Simulation summary

formula; space group; system; method; remark; result
isolated Co adatom on one Cu layer pseudomorphic with Mo(110); -; -; RPBE; "the same calculation in r2SCAN+rVV10 missed its lab check on metal adatoms; a lower site may have been missed; the adatom is metastable, as it's lower once it enters or rearranges the surface; it's partly embedded in the top layer; the added element's arrangement is assumed"; adsorption energy relative to the free atom (negative = bound) -2.911 eV
O interstitial near the SiO2–Si(111) interface; -; 2.5 Å into the Si from interface 2, bonded to 2 Si at charge 0, Fermi level at the VBM of Si, against O2 molecules; r2SCAN meta-GGA; "one site in one model; not checked against measurements"; E_form(q = 0) -3.00 eV
Si(100)-(2×1), with one Br on each dimer atom, after replacing 3.4 Br per nm² by F; -; reaction Br(surface) + HF(g) → F(surface) + HBr(g), 1.18 nm² cell; RPA@PBEsol//r2SCAN+rVV10; r2SCAN+rVV10 missed its lab check on metals; mean reaction energy between zero coverage and this coverage -0.09 eV
*CH3CHOH → *CH2CHOH + *H over Pt(111); -; -; harmonic transition-state theory on r2SCAN+rVV10//rev-vdW-DF2; the same calculation in rev-vdW-DF2 missed its lab check on barriers; "decadic logarithm of the forward rate coefficient in s⁻¹ at 200 °C 6.6; decadic logarithm of the forward rate coefficient in s⁻¹ at 300 °C 7.7; decadic logarithm of the forward rate coefficient in s⁻¹ at 400 °C 8.4; 300 °C reverse rate constant per site at unit coverages, log10(k/s⁻¹) 4.4"
Si2N2O; Cmc21; N on O's site next to N on O's site, charge +1, spin 1/2, about Cs symmetry, nucleus: N with 3 Si at 1.70 to 1.73 Å, 2.75 Å from the atom with the most spin, mean of 2 alike; PBEsol on HSE06 geometries; -; "isotropic ¹⁴N hfcc 2.94 MHz; nitrogen-14 anisotropic hyperfine parameter (A∥ − a)/2 1.21 MHz; quadrupolar coupling constant CQ for nitrogen-14 -2.13 MHz; Voronoi atomic spin population ρ 0.021 electrons"
near-interface V_O–Cl defect in the o-Hf0.5Zr0.5O2(100)/a-SiO2 stack; -; d = 0.7 Å from interface 1, in the o-Hf0.5Zr0.5O2 region; r2SCAN meta-GGA; "one site in one model; a lower state of another sort isn't counted; not checked against measurements"; "binding energy (positive if bound) relative to a free Cl atom (Fermi level at the VBM of orthorhombic Hf0.5Zr0.5O2) -0.22 eV; binding energy (positive if bound) relative to a free Cl atom (Fermi level at mid-gap of orthorhombic Hf0.5Zr0.5O2) 2.00 eV"
ZB GaAs; -; N replacing As adjacent to an As monovacancy, μ_tot(q = +3) = 0 μB, μ_tot(q = +2) = 1 μB; HSE06 hybrid DFT; "one charge is never the lowest (negative U); such energies were too low in their lab check"; "vertical transition energy for radiative electron capture, initial charge state +3 0.75 eV; vertical photoionization energy for hole emission from charge state +3 0.61 eV"
AlRh; Pm-3m, cubic; Mo diffusion by exchange with a vacancy, Rh-site substitutional–vacancy pair, vacancy also on the Rh site; r2SCAN meta-GGA; -; "QTAIM charge of Mo in the ground-state configuration -2.09 e; μ(Mo) in the lowest-energy state 0 μ_B; defect-induced volume change upon relaxation, lowest-energy state -0.7 Å³; d_min(Mo-Al) in the lowest-energy configuration 2.57 Å; d_min(Mo-Rh) in the lowest-energy configuration 3.02 Å"
the reaction Ni(EtCp)2* → Ni(cyclo[C(CHCH3)CHCHCHCH])(EtCp)* + H* on Ni/Si-terminated NiSi(010) (axes b < a < c); -; -; harmonic transition-state theory on RPBE//rev-vdW-DF2; "an adsorbate's ring lies on the surface, and has nearly left its metal; may include a sideways shift of the top layer, which this method favours"; 300 °C reverse rate constant per site at unit coverages, log10(k/s⁻¹) 5.4
Ti30Si45N25 (amorphous); -; melt-quenched, static structure; PBEsol + Kubo-Greenwood; "the same calculation in r2SCAN missed its lab check on glasses; glasses richer in Si come out far too low; quenched so fast that a real film may be bonded otherwise; a learned potential made the glass"; resistivity at 0 K 209 uOhm cm
amorphous InGaZnO4 (cooled at 270 K/ps); -; "In atom (neighbours O at 2.05, 2.10, 2.21, 2.25 and 2.26 Å; nearest metal Ga at 3.01 Å; 4.67 Å from the defect) at an O vacancy holding one H (charge 0; as H on metal; the missing O was bonded to 1 In and 3 Zn; nearest metals Zn at 1.9 Å, Zn at 2.1 Å, Zn at 2.3 Å, In at 2.5 Å and Ga at 3.7 Å)"; r2SCAN meta-GGA; "a learned potential made the glass; the structure isn't a minimum in HSE06; this form is never the stable one in HSE06"; "s-orbital spin population in the atom's PAW sphere 0.008 electrons; p-orbital spin population in the atom's PAW sphere 0.006 electrons; net spin of d character in the atom's projector augmented-wave sphere 0.004 electrons"
the aqueous cleavage of the Si-Br bond of Si(SiH3)3-Br (a cluster model of silicon after a halogen's etch) by OH⁻; -; no further explicit waters, etchant at 1 mol/L, direct path with no adduct; ωB97M-V/SMD//B3LYP-D4; "this method missed its lab check; with so few waters the separated reactants lie too high, so the etchant seems too reactive"; "reactant complex (RC) electronic energy relative to infinitely separated reactants -8.9 kJ mol⁻¹; electronic energy of the exit-channel complex relative to the separated-reactant asymptote -175.8 kJ mol⁻¹"